Simulation summary

Task: estimate the EAM (force field) result for half-Heusler TiNiPb.
Answer: frequency of the lowest Γ-point optical mode (negative values denote imaginary frequencies) 141.3 1/cm

Task: estimate the r2SCAN result for a sheet of zirconium silicon telluride.
Answer: frequency of the lowest Γ-point optical mode (negative values denote imaginary frequencies) 65.18 1/cm

Q: What does PBEsol give for InGa2Al3N6 in P3m1?
A: The frequency of the lowest Γ-point optical mode (negative values denote imaginary frequencies) is 69.87 1/cm.

Q: What does HSE06 give for SrCuBi in P6̄m2, No. 187?
A: The frequency of the lowest Γ-point optical mode (negative values denote imaginary frequencies) is 71.79 1/cm.

Task: estimate the rVV10 result for ZrPt₄Se₈Te₂ in P3m1, No. 156.
Answer: frequency of the lowest Γ-point optical mode (negative values denote imaginary frequencies) 17.32 1/cm

Q: What does PBEsol give for In2SnTe in I-42d?
A: The frequency of the lowest Γ-point optical mode (negative values denote imaginary frequencies) is 31.85 1/cm.

Task: estimate the MACE-MPA-0 (machine-learned potential) result for ZnGeSe₃ in R3̄, No. 148.
Answer: frequency of the lowest Γ-point optical mode (negative values denote imaginary frequencies) 48.87 1/cm

Task: estimate the PET-OMat-S (machine-learned potential) result for WPtNi₆ in P4/mmm, No. 123.
Answer: frequency of the lowest Γ-point optical mode (negative values denote imaginary frequencies) 102.1 1/cm

Q: What does rVV10 give for TiWSe₄ in P2/m, No. 10?
A: The frequency of the lowest Γ-point optical mode (negative values denote imaginary frequencies) is 74.89 1/cm.

Task: estimate the MACE-MPA-0+D3(BJ) (machine-learned potential) result for sodium antimonate in Cmcm, No. 63.
Answer: frequency of the lowest Γ-point optical mode (negative values denote imaginary frequencies) -94.58 1/cm

Task: estimate the PET-OMAD-S (machine-learned potential) result for ordered SnHgSe₀.₅Te₁.₅ in I4/mmm, No. 139.
Answer: frequency of the lowest Γ-point optical mode (negative values denote imaginary frequencies) -53.18 1/cm

Task: estimate the HSE06 result for Pd3In2Sn3 in R-3m.
Answer: frequency of the lowest Γ-point optical mode (negative values denote imaginary frequencies) -74.65 1/cm